PbSn5S2Se4 (#12) was studied in DFT-r2SCAN (remark: doubtful: the cell and its end members may not have kept one structure), where its alloy formation enthalpy from the Immm parent compounds Pb3SSe2 and Sn3SSe2 equals 1.903 meV/atom.